Formula  Symmetry  System  Functional  Remark  Result
monoclinic HfO2  P21/c  S on O's site next to a vacancy of Hf, charge -1, spin 1/2, on the O site with 3 Hf at a mean 2.08 Å, about C1 symmetry, nucleus: O with 3 Hf at 2.03 to 2.18 Å, 5.01 Å from the atom with the most spin  DD-PBE0 on HSE06 geometries  this charge is never the stable one; the sign means little, as η is near 1  electric quadrupole interaction constant eQV_zz/h of O-17 0.79 MHz
InGaZnO4 with an amorphous structure  -  Ga atom (neighbours O at 1.86, 1.90, 1.92, 1.97 and 2.19 Å; nearest metal Ga at 2.75 Å; 4.51 Å from the defect) at an O vacancy holding one H (charge 0; as H on metal; the missing O was bonded to 2 Ga and 1 Zn; nearest metals Ga at 1.7 Å, Ga at 1.8 Å, Zn at 2.0 Å, Zn at 3.8 Å and In at 3.8 Å)  LAK on r2SCAN geometries  a learned potential made the glass; it may ionize in a larger cell; this form is never the stable one in HSE06  l = 0 component of the spin population in the atom's PAW augmentation sphere 0.002 electrons; spin-up minus spin-down p occupancy of the atom's PAW sphere 0.001 electrons; d spin density integrated over the atom's PAW sphere 0.001 electrons
β-Si3N4(0001) surface terminated with 6.0 NH2 and 6.0 NH per nm²  -  band of the Si-N stretch of NH2 bonded to Hf and Si (the lower in wavenumber of 2 such; one mode per cell) at the reacting site after the step N-H* + N-Hf(NH2)3* → (N)2Hf(NH2)2* + NH3 (earlier: HfCl4 binds at N-H and loses Cl as HCl, then NH3 replaces the grafted group's Cl with NH2, releasing HCl (three times)), cell area 1.5 nm²  r2SCAN+rVV10  the product may have lower forms  average length of the bonds undergoing the stretching vibration 1.781 Å; Cartesian interatomic force constant along the bond 14.6 eV/Å²; relative weight of the specified vibration in the band 67 %
baddeleyite (zirconium oxide)  -  complex of a vacant O site and a Nb-for-Zr substitution (Va_O–Nb_Zr), charge -2, spin 1/2, on the O site with 4 Zr at a mean 2.21 Å, about C1 symmetry, nucleus: Zr with 6 O at 2.11 to 2.24 Å, 3.12 Å from the atom with the most spin  DD-PBE0 on HSE06 geometries  not checked against measurements  ⁹¹Zr quadrupole coupling constant CQ -43.5 MHz
amorphous In-Ga-Zn-O (In:Ga:Zn = 2:1:3)  -  In atom (bonded to 5 O; 3.79 Å from the defect) at interstitial H (charge -1; as H on metal; nearest metals Zn at 1.7 Å, In at 1.9 Å, Zn at 2.9 Å, Zn at 3.4 Å and Ga at 3.5 Å)  HSE06 on r2SCAN geometries  such values missed their lab check, which had only other elements; a learned potential made the glass; usually not the lowest form at this charge; includes a lasting rearrangement of the glass  quadrupole coupling constant C_Q of ¹¹⁵In -327 MHz
CuAu-ordered GaAlAs2  P-4m2  interstitial Mn, an ordered alloy, with the pure elements as reservoirs  rev-vdW-DF2 with HSE06 band edges  a lower state may be missing; not checked against measurements  formation energy with the Fermi level at midgap 2.19 eV; favored charge state for the Fermi level at the gap center 1 e
thermal ALD, Ni(CH2CHCH2)Cp/HI/H2, Ni on Ni(111)  -  doses: 10 Pa for 2 s then 100 Pa for 10 s then 100 Pa for 10 s, with 5 s purges  a mean-field microkinetic model on RPBE//rev-vdW-DF2 (worse than guessing on published processes)  this model missed its lab check; the model has no sink for the precursor's carbon, so any that stays limits growth; etching; that may be false, as this functional puts deposition too far uphill  net number of Ni atoms deposited per unit area per cycle at 200 °C -2.1 atoms/nm²; net number of Ni atoms deposited per unit area per cycle at 300 °C -350 atoms/nm²; net number of Ni atoms deposited per unit area per cycle at 400 °C -2100 atoms/nm²
(101) surface of α-cristobalite SiO2 with a single-silanol density of 4.9 nm⁻²  -  surface Si atom (bonded to 3 O, and to F of the adsorbate; 0.8 Å below the adsorbate-free surface's top heavy atom) beside adsorbed atomic F, coverage 0.61 × 10¹⁴ cm⁻²  r2SCAN on r2SCAN+rVV10 geometries  at best metastable, as a reacted form is lower; a bond of the surface opens  atoms-in-molecules (AIM) charge on Si in the ground state 3.25 e; Bader charge on Si in the core-hole state, including the charge of the hole 3.54 e
bond scission in SiH3Cl* giving SiH3* + Cl* on Si-terminated tetragonal WSi2(112) after adsorption of an additional 14.5 Si atoms nm⁻²  -  surface cell area 1.24 nm²  harmonic transition-state theory on r2SCAN+rVV10//rev-vdW-DF2  the same calculation in rev-vdW-DF2 missed its lab check on clean surfaces' barriers; the surface itself rearranges; the layer rearranges into a lower form than its reference; an adsorbed state may be short-lived; the search may have missed a lower arrangement of the layer  log10 k_fwd (s⁻¹) at 200 °C 5.7; log10 k_fwd (s⁻¹) at 300 °C 6.7; log10 k_fwd (s⁻¹) at 400 °C 7.5
Bi/Cu(111) (single adatom, B step, triangular microfacet)  -  -  r2SCAN+rVV10  -  total-energy difference, adatom at the base of the step minus adatom on the terrace -0.689 eV
ZrSi2  Cmcm  C migration by the interstitial mechanism, in the slowest direction, along [010]  r2SCAN+rVV10 + harmonic transition-state theory on rescaled r2SCAN geometries and vibrations  not checked against measurements; the barrier within one plane is at rougher settings; the barrier for three-dimensional diffusion is at rougher settings; one hop wasn't confirmed by a DFT saddle, so a barrier may be higher; most of the impurity would be trapped at vacancies, so a measured diffusivity would be lower  log10 diffusivity (m²/s, T = 100 °C) -26.9; log10 diffusivity (m²/s, T = 400 °C) -17.4; log10 diffusivity (m²/s, T = 800 °C) -13.0; diffusion Ea (local Arrhenius slope, 400 °C) 1.57 eV; common logarithm of the diffusion frequency factor D₀ in m²/s at 400 °C -5.7
near-interface Ga vacancy in a pseudomorphic Al0.25Ga0.75N/GaN(0001) heterostructure  -  1.0 Å inside Al0.25Ga0.75N, measured from interface 2 with the N-polar (000-1) face of GaN, bonded to 4 N  HSE06 hybrid DFT  one site in one model; this method missed its lab check  spacing of the (q/q−1) and (q+1/q) charge transition levels, U_eff = ε(q/q−1) − ε(q+1/q), at q = -1 0.40 eV; spacing of the (q/q−1) and (q+1/q) charge transition levels, U_eff = ε(q/q−1) − ε(q+1/q), at q = -2 0.39 eV
Si(100)-(2×1) with the dangling bond of each dimer atom saturated by H  -  band of the umbrella of CH3 bonded to C (one mode per cell) at the reacting site after the step Si-H* + Ru(EtCp)(dmpd) → Si-Ru(EtCp)* + Hdmpd (dmpd = 2,4-dimethylpentadienyl), cell area 1.2 nm²  rev-vdW-DF2  not checked against measurements; the product may have lower forms  integrated IR absorption intensity per cell, polarised along the surface normal 0.5 km/mol
the reaction SiH2CH2CHCH2* → CH2CHCH2* + SiH2* on Ni/Si-terminated NiSi(010) (axes b < a < c)  -  -  harmonic transition-state theory on optB88-vdW//rev-vdW-DF2  the same calculation in rev-vdW-DF2 missed its lab check on barriers  log10 k_fwd (s⁻¹) at 200 °C 2.9; log10 k_fwd (s⁻¹) at 300 °C 4.7; log10 k_fwd (s⁻¹) at 400 °C 6.0; lg(k_rev/s⁻¹) at 300 °C, site-normalised, unit coverages 4.3
reaction ScCp2Cl* → Sc(cyclo[CCHCHCHCH])CpCl* + H* on Al/Sc-terminated Al3Sc(111) precovered with 5.4 C2H5 per nm²  -  surface cell area 2.03 nm²  RPBE//rev-vdW-DF2  the barrier may be too high, as the path starts above the reactants' lowest state; the reactant is unbound in this method, so this means little  energy barrier for the surface reaction from the adsorbed initial state 3.37 eV
amorphous In-Ga-Zn-O (In:Ga:Zn = 1:4:1)  -  Ga atom (bonded to 5 O; 2.80 Å from the defect) at an O vacancy holding two H (charge +2; as one H on metal and a hydroxyl; the missing O was bonded to 1 In, 1 Ga and 1 Zn; nearest metals Ga at 2.0 Å, In at 2.2 Å, Zn at 2.2 Å, Ga at 3.2 Å and Ga at 3.8 Å)  LAK on r2SCAN geometries  such values missed their lab check; a learned potential made the glass  ⁷¹Ga QCC (C_Q) 17.6 MHz
Ga2O3 with an amorphous structure  -  O atom (bonded to 3 Ga; 3.95 Å from the defect) at an O vacancy holding one H (charge +1; as H on metal; the missing O was bonded to 3 Ga; nearest metals Ga at 1.9 Å, Ga at 2.1 Å, Ga at 2.1 Å, Ga at 3.0 Å and Ga at 3.2 Å)  LAK on r2SCAN geometries  such values missed their lab check; a learned potential made the glass  ¹⁷O NMR quadrupolar coupling parameter C_Q 4.26 MHz
TiN(111), with a full layer of NH in the places of the next N  -  reaction N-Ti(C5H5)(NMe2)2* + NH3 → N-Ti(C5H5)(NH2)(NMe2)* + HNMe2 (co-reactant's ligand exchange; following N-H* + TiCp(NMe2)3 → N-Ti(C5H5)(NMe2)2* + HNMe2; the grafted Ti is bonded to one N of the surface), 0.93 nm² surface cell  r2SCAN+rVV10  this method missed its lab check on barriers; a higher saddle may lie on the way  activation barrier relative to the adsorbed state 1.14 eV; relative energy of the transition state (zero = separated reactants) 0.70 eV; reverse reaction barrier relative to the adsorbed product state 1.01 eV
reaction Ni(EtCp)* + H* → Ni* + EtCpH* on Al-terminated NiAl(100)  -  EtCpH: 1-ethylcyclopentadiene  harmonic transition-state theory on rev-vdW-DF2  this method missed its lab check on barriers; the saddle is only one stage's, and another may be higher; DFT didn't follow the whole path; the saddle is mainly another motion than the bond's breaking  200 °C forward rate constant per site at unit coverages, log10(k/s⁻¹) -8.3; 300 °C forward rate constant per site at unit coverages, log10(k/s⁻¹) -4.9; 400 °C forward rate constant per site at unit coverages, log10(k/s⁻¹) -2.6; lg(k_rev/s⁻¹) at 300 °C, site-normalised, unit coverages -1.2
corundum (aluminium oxide)  -  complex of a Cu interstitial and a La-for-Al substitution (Cu_i–La_Al), charge +3, spin 1, about C1 symmetry, nucleus: Al with 6 O at 1.80 to 1.98 Å and 1 Cu at 2.27 Å, 2.27 Å from the atom with the most spin  r2SCAN on HSE06 geometries  the isotropic part lacks core polarization  a_iso(²⁷Al) -4.92 MHz; ²⁷Al dipolar hyperfine coupling b (A∥ = a_iso + 2b) 0.66 MHz
F_O defect in a-Ga-Zn-O (Ga/Zn = 1/2)  -  at an O site with original Ga–O bonds of 1.89 and 1.95 Å and Zn–O bonds of 2.09 and 2.15 Å  HISS  a learned potential made the glass; not checked against measurements; one site in one model; may include the glass's own relaxation  trap depth Ec − Et (+/-) 0.19 eV
amorphous In-Ga-Zn oxide (In:Ga:Zn = 2:3:1)  -  Zn atom (bonded to 4 O; to 3 O without the defect; 2.90 Å from the defect) at interstitial H (charge -1; as H on metal; nearest metals In at 1.7 Å, Zn at 2.7 Å, Zn at 2.9 Å, Ga at 3.3 Å and Ga at 3.8 Å)  HSE06 on r2SCAN geometries  such values missed their lab check; a learned potential made the glass; usually not the lowest form at this charge; includes a lasting rearrangement of the glass  ⁶⁷Zn C_Q 32.2 MHz
diamond(100)-(2×1), with one H on each dimer atom  -  etch step (*C)2(*CH)CH + H(g) → (*C)2CH2 + *CH• (H• breaking the C-C dimer bond), 1.01 nm² cell  ωB97M-V//r2SCAN+rVV10 with a CCSD(T) cluster correction  not checked against measurements  reaction energy from the separated reactants to the product -0.59 eV
SrTiO3 (perovskite, 8 f.u. cell, 2 Na in place of Sr, 2 Ta in place of Ti)  -  space group Cm, single quasi-random configuration, relaxed stress-free cell  DFT (PBEsol)  not checked against measurements  softest optical mode frequency at Γ (40 atoms per cell, LO-TO splitting not included) 36 cm^-1; highest optic-mode wavenumber at the Brillouin-zone centre (cell of 40 atoms, LO–TO splitting omitted) 887 cm^-1